Simulation summary

crystal; system; functional; remark; ΔE_sol (free gas → lowest-energy site, negative if exothermic, median over 5 cells) [eV]
Ga2O3 glass; one N2 molecule; PBE0-D3(BJ) on r2SCAN+rVV10 geometries; "not checked against measurements; a learned potential made the glass"; 0.93